| Crystal | Case | Theory | Remark | Result |
|---|---|---|---|---|
| clean c-TaN(100) with a distorted structure | W atom (bonded to 4 N, and to N of the surface) of intact adsorbed W(NtBu)2(NMe2)2, adsorbate coverage of 0.65 per nm² | RPBE ΔSCF on r²SCAN+rVV10 geometries | not checked against measurements; the thin slab distorts; the surface is metastable, as it has a lower form; the slab is probably too thin, so it may be 0.4 eV off; at best metastable, as a reacted form is lower; a bond of the surface opens; less sure for a transition metal in a compound | core-level W 4f7/2 binding-energy shift (relative to W bonded to 4 N in gaseous W(NtBu)2(NMe2)2, after adding the adsorbate-free surface's work function) -1.98 eV |
| α-cristobalite SiO2(101) surface with 4.9 single silanol groups per nm² | W atom (in F4HO2W; bonded to 4 F and O, and to O of the surface) of the adsorbed product of the step O-WF5* + H2O2 → O-WF4(OOH)* + HF (earlier: WF6 binds at O-H and loses F as HF), adsorbate coverage of 0.61 per nm² | r²SCAN ΔSCF on r²SCAN+rVV10 geometries | not checked against measurements; the product may have lower forms; less sure, as electrons probably drifted into a level that the hole pulls down; less sure for a transition metal in a compound | W 4f7/2 core-level shift with respect to W bound to 6 F atoms in gaseous WF6 -2.99 eV; final-state effect on the W 4f7/2 core-electron binding energy shift from W bonded to 6 F in gaseous WF6 -1.48 eV |
| AlN(10-10) with one OH adsorbed at each top-layer Al site and one H at each top-layer N site | W atom (in F5W; bonded to 5 F, and to O of the surface) of the adsorbed product of the step O-H* + WF6 → O-WF5* + HF, adsorbate coverage of 1.08 per nm² | HSE06 ΔSCF on r²SCAN+rVV10 geometries | not checked against measurements; the surface is metastable, as it has a lower form; the product may have lower forms; less sure, as electrons probably drifted into a level that the hole pulls down; less sure for a transition metal in a compound | W 4f7/2 core-level shift with respect to W bound to 6 F atoms in gaseous WF6 -3.23 eV |
| clean (0001) surface of cobalt | W atom (in Cl3OW; bonded to O and 3 Cl, and to 3 Co of the surface) of reacted WOCl4 (split into Cl3OW (on Co) and Cl (on Co)), adsorbate coverage of 1.19 per nm² | r²SCAN ΔSCF on r²SCAN+rVV10 geometries | not checked against measurements; other products may be lower; less sure for a transition metal in a compound | ΔBE(W 4f7/2) vs. W bonded to O and 4 Cl in WOCl4(g) (adsorbate-free surface work function added) -5.32 eV; initial-state part of the W 4f7/2 shift (relative to W bonded to O and 4 Cl in gaseous WOCl4, after adding the adsorbate-free surface's work function) -2.01 eV; final-state (screening) part of the W 4f7/2 shift (relative to W bonded to O and 4 Cl in gaseous WOCl4, after adding the adsorbate-free surface's work function) -3.31 eV |
| hydroxylated hexagonal La2O3(0001), with 10.0 OH per nm² | W atom (in F5W; bonded to 5 F, and to 2 O of the surface) of the adsorbed product of the step O-H* + WF6 → O-WF5* + HF, coverage 0.83 per nm² | r²SCAN ΔSCF on r²SCAN+rVV10 geometries | not checked against measurements; one of several forms of this termination; the surface is metastable, as it has a lower form; the product may have lower forms; a little less sure, as it converged slowly; less sure for a transition metal in a compound | W 4f7/2 core-level shift with respect to W bound to 6 F atoms in gaseous WF6 -6.24 eV; final-state effect on the W 4f7/2 core-electron binding energy shift from W bonded to 6 F in gaseous WF6 -1.99 eV |